Compound, Space group, Functional, Cell volume per atom [Å^3/atom]
Mn4Co8Ga3Ge, R-3m, DFT (r2SCAN), 11.4
YHf2N3, P-3m1, DFT (r2SCAN), 12.4
FePd9Ga2, P4/mmm, DFT (r2SCAN), 14.6
Ag4Hg3Sn2Se9, P1, r2SCAN+rVV10, 27.6
Bi3InS6, P2_1/m, optB86b-vdW, 24.4
Ti3Bi, Cmcm, DFT (PBEsol), 18.0
Cu16Zn7Sn8VS32, P1, DFT (r2SCAN), 19.9
Cu2HgSiSe2S2, C2, DFT (r2SCAN), 20.8